PBE0-D3(BJ) gives gaseous Cr(CO)5(py) (py: pyridine) a minimum Cr-C distance from the central atom to a ligand of 1.837 Å, a max. Cr-C bond length (central atom to ligand) of 1.884 Å, a d(Cr-N), centre to ligand of 2.153 Å, an IAO partial charge of the central Cr atom of 0.36 e and a central-atom Cr charge from Bader charge analysis of 1.20 e.
PBE0-D3(BJ) predicts that gaseous Cr(CO)5(OH2) (remark: a structure keeps a stray imaginary mode) has a minimum Cr-C distance from the central atom to a ligand of 1.826 Å, a max. Cr-C bond length (central atom to ligand) of 1.894 Å, a d(Cr-O), centre to ligand of 2.221 Å, an IAO partial charge of the central Cr atom of 0.37 e and a central-atom Cr charge from Bader charge analysis of 1.19 e.